{"formula": "gas-phase reaction BiF3 + NH3 → BiF2(NH2) + HF", "xc": "ωB97M(2)//PBE0-D3(BJ)", "remark": "not checked against measurements; the saddle lies below the separated products; the barrier from the reactants' complex may be much higher", "ΔH‡ (298 K), one step, relative to separated reactants [kJ mol⁻¹]": 13.5}
{"formula": "gas-phase reaction TaO(OiPr)3 → TaO(OH)(OiPr)2 + propene", "xc": "ωB97M(2)//PBE0-D3(BJ)", "remark": "not checked against measurements", "single-step enthalpy barrier at 298 K [kJ mol⁻¹]": 241.7}
{"formula": "metathesis reaction ZrF4 + Si2H6 → ZrHF3 + SiH3SiH2F in the gas phase", "xc": "PBE0-D3(BJ)//ωB97X-D3(BJ)", "remark": "not checked against measurements; the saddle lies below the separated products", "H(TS) − H(separated reactants) at 298 K on the singlet (S = 0) surface [kJ mol⁻¹]": 91.5}
{"formula": "the gas-phase reaction W(NtBu)2(NMe2)2 + SiH4 → W(NtBu)2H(NMe2) + SiH3(NMe2)", "xc": "r²SCAN-D4//PBE0-D3(BJ)", "remark": "not checked against measurements; a lower saddle may have been missed", "ΔH‡ (298 K), one step, relative to separated reactants [kJ mol⁻¹]": 46.0}
{"formula": "gas-phase reaction AlCl2(NEt2) → AlHCl2 + EtN=CHMe", "xc": "ωB97M(2)//PBE0-D3(BJ)", "remark": "not checked against measurements; the saddle lies below the separated products", "single-step enthalpy barrier at 298 K [kJ mol⁻¹]": 143.3}
{"formula": "gas-phase silylation Al(CH3CH(CH3)O)(CH3)2 + Si2H6 → Al(CH3CH(CH3)O)(SiH3)(CH3) + SiH3CH3", "xc": "ωB97M-V//ωB97X-D3(BJ)", "remark": "not checked against measurements", "H(TS) − H(separated reactants) at 298 K on the singlet (S = 0) surface [kJ mol⁻¹]": 142.2}
{"formula": "the gas-phase reaction Cu(acac)2 + H2 → CuH(acac) + Hacac", "case": "acac: acetylacetonato", "xc": "r²SCAN-D4//PBE0-D3(BJ)", "remark": "not checked against measurements; the saddle lies below the separated products; oxidative addition wasn't searched", "ΔH‡ (298 K), one step, relative to separated reactants [kJ mol⁻¹]": 116.7}
{"formula": "metathesis reaction Rh(CH2CHCH2)3 + Al(CH3)3 → Rh(CH2CHCH2)2(CH3) + Al(CH2CHCH2)(CH3)2 in the gas phase", "xc": "ωB97M-V//ωB97X-D3(BJ)", "remark": "not checked against measurements; the saddle lies below the separated products; part of the path wasn't followed, so the barrier may be higher; a lower saddle may exist", "H(TS) − H(separated reactants) at 298 K on the singlet (S = 0) surface [kJ mol⁻¹]": 52.0}
{"formula": "the gas-phase reaction Ag(NMe2) → AgH + MeN=CH2", "xc": "PBE0-D3(BJ)", "remark": "not checked against measurements", "single-step enthalpy barrier at 298 K [kJ mol⁻¹]": 147.0, "entropy of activation at 298 K and 1 bar (one step) [J/(mol K)]": 8}
{"formula": "gas-phase reaction Ge(NEt2)4 + H2O → Ge(NEt2)3(OH) + HNEt2", "xc": "ωB97M-V//PBE0-D3(BJ)", "remark": "not checked against measurements; the barrier from the reactants' complex may be much higher", "ΔH‡ (298 K), one step, relative to separated reactants [kJ mol⁻¹]": 75.8, "ΔG‡ (298 K, 1 bar), one step, relative to separated reactants [kJ mol⁻¹]": 130, "ΔG‡ (500 K, 1 bar), one step, relative to separated reactants [kJ mol⁻¹]": 164, "ΔG‡ (700 K, 1 bar), one step, relative to separated reactants [kJ mol⁻¹]": 198}
{"formula": "gas-phase reaction AsH2(NCO) → AsH + HNCO", "xc": "ωB97M(2)//PBE0-D3(BJ)", "remark": "not checked against measurements; the products need a change of spin", "single-step enthalpy barrier at 298 K [kJ mol⁻¹]": 218.1}
{"formula": "the gas-phase reaction Sc(OiPr)3 → ScH(OiPr)2 + Me2CO", "xc": "ωB97M(2)//PBE0-D3(BJ)", "remark": "not checked against measurements; the saddle lies below the separated products; a lower saddle may have been missed", "single-step enthalpy barrier at 298 K [kJ mol⁻¹]": 123.1}
{"formula": "gas-phase protolysis MoO2Cl2 + HN(CH3)2 → MoO2(N(CH3)2)Cl + HCl", "xc": "PBE0-D3(BJ)//ωB97X-D3(BJ)", "remark": "the same calculation in ωB97M-V missed its lab check on activation energies", "H(TS) − H(separated reactants) at 298 K on the singlet (S = 0) surface [kJ mol⁻¹]": 27.8}
{"formula": "gas-phase reaction TeMe2 + NH3 → TeMe(NH2) + CH4", "xc": "CCSD(T)//PBE0-D3(BJ)", "remark": "not checked against measurements; the barrier from the reactants' complex may be much higher", "ΔH‡ (298 K), one step, relative to separated reactants [kJ mol⁻¹]": 282.0}
{"formula": "gas-phase reaction Ru(cymene) + Si(OH)(NH2)3 → RuH(OSi(NH2)3)(cymene)", "case": "second reactant: a molecular model of a silanol on nitride; surface modeled: silicon nitride; cymene: p-cymene", "xc": "PW6B95-D3(BJ)//ωB97X-D3(BJ) (ωB97X-V for some structures)", "remark": "not checked against measurements; another of the model's groups binds in the highest saddle, which may lie too low", "H(TS) − H(separated reactants) at 298 K on the singlet (S = 0) surface [kJ mol⁻¹]": -85.2}
{"formula": "gas-phase reaction SiH3N(C(CH3)(NCH(CH3)2))(CH(CH3)2) → CH3CH(CH3)NC(CH3)NC(CH3)CH3 + SiH4", "xc": "ωB97M-V//PBE0-D3(BJ)", "remark": "this method missed its lab check on main-group barriers", "single-step activation enthalpy at 298 K [kJ mol⁻¹]": 233.8}
{"formula": "metathesis reaction Pt(CH3)2(CO)2 + SiH2Cl2 → Pt(CH3)Cl(CO)2 + SiH2ClCH3 in the gas phase", "xc": "PW6B95-D3(BJ)//ωB97X-D3(BJ)", "remark": "not checked against measurements; part of the path wasn't followed, so the barrier may be higher", "H(TS) − H(separated reactants) at 298 K on the singlet (S = 0) surface [kJ mol⁻¹]": 155.7}
{"formula": "gas-phase proton-transfer reaction Zn(C2H5)2 + HCl → Zn(C2H5)Cl + C2H6", "xc": "r²SCAN-D4//ωB97X-D3(BJ)", "remark": "the same calculation in ωB97M-V missed its lab check on activation energies", "H(TS) − H(separated reactants) at 298 K on the singlet (S = 0) surface [kJ mol⁻¹]": 0.4}
{"formula": "gas-phase protolytic ligand exchange between Zn(C2H5)2 and CH3CH(CH3)OH forming Zn(CH3CH(CH3)O)(C2H5) and C2H6", "xc": "PW6B95-D3(BJ)//ωB97X-D3(BJ)", "remark": "the same calculation in ωB97M-V missed its lab check on activation energies", "H(TS) − H(separated reactants) at 298 K on the singlet (S = 0) surface [kJ mol⁻¹]": 58.2}
{"formula": "gas-phase proton-transfer reaction MoO2Cl2 + HI → MoO2ClI + HCl", "xc": "r²SCAN-D4//ωB97X-D3(BJ)", "remark": "the same calculation in ωB97M-V missed its lab check on activation energies", "H(TS) − H(separated reactants) at 298 K on the singlet (S = 0) surface [kJ mol⁻¹]": 45.5}
{"formula": "abstraction reaction IrH(CO)4 + OH → Ir(CO)4 + H2O in the gas phase", "xc": "PW6B95-D3(BJ)//ωB97X-D3(BJ)", "remark": "the same calculation in ωB97M-V missed its lab check on activation energies; strong spin-orbit coupling is left out", "enthalpic barrier at 298 K from infinitely separated reactants along the doublet reaction path [kJ mol⁻¹]": -9.9}
{"formula": "gas-phase reaction CH3C(O)OH + SiH(NH2)3 → H2 + Si(NH2)3(OC(O)(CH3))", "case": "second reactant: a molecular model of a hydride on nitride; surface modeled: silicon nitride", "xc": "r²SCAN-D4//ωB97X-D3(BJ)", "remark": "not checked against measurements", "H(TS) − H(separated reactants) at 298 K on the singlet (S = 0) surface [kJ mol⁻¹]": 54.0}
{"formula": "gas-phase reaction SiHCl3 + HF → SiFCl3 + H2", "xc": "PBE0-D3(BJ)", "remark": "not checked against measurements; the barrier from the reactants' complex may be much higher", "ΔH‡ (298 K), one step, relative to separated reactants [kJ mol⁻¹]": 132.7, "single-step activation entropy from isolated reactants at T = 298 K, p = 1 bar [J/(mol K)]": -134}
{"formula": "the gas-phase ligand exchange SiF4 + AlH3 → SiHF3 + AlH2F", "xc": "PBE0-D3(BJ)//ωB97X-D3(BJ)", "remark": "not checked against measurements", "H(TS) − H(separated reactants) at 298 K on the singlet (S = 0) surface [kJ mol⁻¹]": -12.3}